DFT results

Task: estimate the r2SCAN+rVV10 on rescaled r2SCAN geometries result for oxygen trapped by the aluminum vacancy in trigonal Ni2Al3 (P-3m1) (the lowest of the inequivalent Al sites, O next to 3 Al, one Ni atom moved from its own site to a site of Al, including the vacancy's formation, O taken from H2O with release of H2, removed Al referred to the pure element) (remark: not checked against measurements).
Answer: energy of solution ΔE_sol (ZPE not included) 2.30 eV and E_sol incl. r2SCAN ZPE 2.07 eV

Task: estimate the harmonic transition-state theory on RPBE//rev-vdW-DF2 result for *CHC → *C2 + *H on Mo5Si3(110) (Si-terminated) (remark: the barrier may be far too high, as the path may not begin at the reactant's lowest pose).
Answer: log10(kf/s⁻¹) at 200 °C -4.7, log10(kf/s⁻¹) at 300 °C -1.7, log10(kf/s⁻¹) at 400 °C 0.4 and lg(k_rev/s⁻¹) at 300 °C, site-normalised, unit coverages 5.8

Q: What does GGA-PBEsol give for a step running parallel to [011] on Al-terminated (100) terraces of cubic RuAl (Pm-3m) (unreconstructed, one layer high, from the vicinal (2 -1 1) surface with terraces 4.2 Å wide, lowest-energy edge termination in PBEsol at midway chemical potentials, whose least coordinated atom is Al with 6 neighbours, stoichiometric, for the Al atom with 10 neighbours within 3.09 Å)?
A: The outward relaxation perpendicular to the vicinal surface relative to the bulk-terminated position is -0.02 Å and the average change from bulk in the lengths of bonds to neighboring atoms is 0.4 %.

Q: What does transition-state theory on rev-vdW-DF2//r2SCAN+rVV10 give for the reaction MoOCl4 → MoOCl3* + Cl* on hydroxylated m-ZrO2(-111) surface (4.5 bridging OH/nm²) (1.33 nm² cell, gas at 10 Pa) (remark: this method missed its lab check on sticking probabilities; includes a rearrangement of the surface; other bonds change too; the product can fall back, so it assumes a further step that takes 1 s; with estimated vibrations)?
A: The log10(net TOF / s⁻¹) at 150 °C, without competing reactions is 2.0, the log10(net TOF / s⁻¹) at 250 °C, without competing reactions is 1.6, the log10(net TOF / s⁻¹) at 350 °C, without competing reactions is 1.3 and the log10(net TOF / s⁻¹) at 450 °C, without competing reactions is 0.2.

Q: What does rev-vdW-DF2 give for CH3C(C)C(CH)CH2* + O* → CH3C(C)C(C)CH2* + OH* on Ru(10-15)?
A: The TS C···H distance (bond cleavage) is 1.34 Å, the transition-state H–O distance for the bond being formed is 1.36 Å, the imaginary frequency of the transition state (magnitude, rigid slab) is 1373 cm⁻¹, the net Bader charge of the adsorbate at the transition state is -1.64 e and the zero-point energy correction to the forward activation energy is -0.05 eV.

Task: estimate the ωB97X-D3(BJ) result for an intermediate of the gas-phase ligand exchange TiCpCl3 + Al(CH3)3 → Ti(CH3)CpCl2 + Al(CH3)2Cl (singlet, with both the old and the new bonds).
Answer: ΔS with respect to the free reactants at 298 K and 1 bar -211.3 J/(mol K), additional inter-reactant Ti–Al bond distance 2.96 Å, bond order (Mayer) of the additional Ti···Al bonding interaction between the reactants 0.12 and Hirshfeld charge of the first reactant fragment 0.04 e

Q: What does r2SCAN+rVV10 give for the band of the O-H stretch of OH bonded to Hf (one mode per cell) at the reacting site after the step (O)2HfCl2* + H2O → (O)2HfCl(OH)* + HCl (earlier: HfCl4 binds at O-H and loses Cl as HCl, then the grafted group loses Cl as HCl to another O-H) on hydroxylated (-111) surface of monoclinic HfO2 with 2.3 terminal OH/nm² and 2.3 bridging OH/nm² (1.3 nm² cell) (remark: the product may have lower forms)?
A: The ⟨d⟩ of the stretching bonds is 0.962 Å and the Cartesian force constant of the bonded pair projected onto the bond axis is 49.6 eV/Å².

Task: estimate the transition-state theory with Eckart tunneling on ωB97M-V//ωB97X-D3(BJ) result for the gas-phase reaction Si(CH3)3(N(CH3)2) + SiH(OSiH3)3 → SiH(CH3)3 + Si(OSiH3)3(N(CH3)2) (second reactant: a molecular model of a hydride; surface modeled: silica) (remark: not checked against measurements).
Answer: log10 of the high-pressure-limit rate constant (cm³ molecule⁻¹ s⁻¹) at 100 °C -32.0, log10 of the high-pressure-limit rate constant (cm³ molecule⁻¹ s⁻¹) at 200 °C -28.9, log10 of the high-pressure-limit rate constant (cm³ molecule⁻¹ s⁻¹) at 300 °C -26.9 and log10 of the high-pressure-limit rate constant (cm³ molecule⁻¹ s⁻¹) at 400 °C -25.4

Q: What does GGA-PBEsol give for Ge on Ga's site in beta-Ga2O3 (C2/m) (tetrahedral Ga site, charge +1)?
A: The Ge-O bond length (3 nearest O atoms) is 1.79 Å, the longitudinal force constant ΦL(Ge–O) for the 3 O atoms nearest to Ge is 18.5 eV/Å², the interatomic distance r(Ge–O) to the 4th closest O atom is 1.81 Å and the bond-stretching force constant k between Ge and its 4th closest O atom is 16.0 eV/Å².

Q: What does r2SCAN+rVV10 give for TiO2 crystallized in the anatase phase ((100) film at -3% biaxial strain, space group Imma) (remark: not checked against measurements; its symmetry isn't settled)?
A: The mean distance between titanium and its coordinating neighbours is 1.923 Å, the minimum bond length around Ti is 1.875 Å, the ECN of Ti is 5.9, the maximum displacement of titanium atoms from their ideal sites is 0.05 Å and the maximum displacement of oxygen atoms from their ideal sites is 0.04 Å.

Task: estimate the scalar-relativistic ωB97M-V result for an isolated pair of neutral Li and Mg atoms (lowest electronic state found, relative to the separate atoms) (remark: not checked against measurements).
Answer: pair potential V(r) at r = 0.25 Å 588.0 eV, pair potential V(r) at r = 0.3 Å 413.7 eV, pair potential V(r) at r = 0.35 Å 309.6 eV, pair potential V(r) at r = 0.4 Å 239.1 eV, pair potential V(r) at r = 0.45 Å 185.2 eV and pair potential V(r) at r = 0.5 Å 143.1 eV

Q: What does GGA-PBEsol give for AlN in the flat-layer P6_3/mmc-type hexagonal structure (planarity imposed), 8.33% of cation sites occupied by B (clamped to the wurtzite phase's (0001) plane at -1% biaxial strain, one quasi-random Al44B4N48 cell) (remark: not checked against measurements)?
A: The energy referenced to the wurtzite film is 435.7 meV per formula unit.